First-principles data

| Crystal | Symmetry | Case | Theory | Remark | Result |
|---|---|---|---|---|---|
| tetragonal Sr2PdIn2Sn4 | I4/mmm, no. 139 | (101)-oriented surface, d_slab = 5.7 Å | HSE | - | electronic density of states near the Fermi level (within about 0.2 eV) 0.318 states/eV per atom |
| TaZn3 | P63/mmc | (0001) surface, 11.1 Å film | r²SCAN | - | electronic density of states near the Fermi level (within about 0.2 eV) 0.501 states/eV per atom |
| rhombohedral Ba2SrTeO6 | R-3, no. 148 | silver on the strontium site, 1 out of 4 | LDA | - | calculated max. energy gap near E_F 2.597 eV; calculated occupied-unoccupied gap 0.000 eV |
| tetragonal FePtPdNi | I-4m2, no. 119 | (100)-oriented surface, d_slab = 7.6 Å | r²SCAN | doubtful: it includes the strain energy of another functional's geometry | surface energy γ 2.09 J/m^2 |
| triclinic InGa2B2N5 | P1, no. 1 | - | MS0 | doubtful | directional harmonic mean hole mass ⟨1/m_h*⟩⁻¹ 1.181 m_e |
| CsSnS3 | P-1 | (110) surface, 10.8 Å film | SevenNet-l3i5+D3(BJ) (machine-learned potential) | - | surface energy γ 0.25 J/m^2 |
| trigonal Ti3TaGa2N2 | P3m1, no. 156 | tin on the gallium site (next to 6 Ga and 6 Ti), 1 out of 8 | HSE | - | electronic density of states near the Fermi level (within about 0.4 eV) 0.343 states/eV per atom |
| triclinic Ga4Al3As7 | P1, no. 1 | germanium on the gallium site (site 2 of 2), 1 out of 8 | rev-vdW-DF2 | doubtful: it includes the strain energy of another functional's geometry | ΔE_sub 1.28 eV |
| monoclinic Al2AsSb | Pm, no. 6 | neutral interstitial aluminum, 24 atoms per supercell, pure elements as reference | revTPSS | doubtful: it includes the strain energy of another functional's geometry | defect formation energy 2.38 eV |
| monoclinic Cs4RuO4 | C2/m, no. 12 | (010)-oriented surface, d_slab = 9.9 Å | r²SCAN | - | valence band maximum below the vacuum level 2.98 eV |
| trigonal CrFe3Sb4 | P-3m1, no. 164 | (10-10)-oriented surface, d_slab = 10.2 Å | GGA-PBEsol | - | workfunction 4.63 eV |
| Mg2Sc3Cu | P4/mmm | Ag substituting for Mg, 1 in 8 | GGA-PBEsol | - | electronic density of states near the Fermi level (within about 0.4 eV) 1.026 states/eV per atom |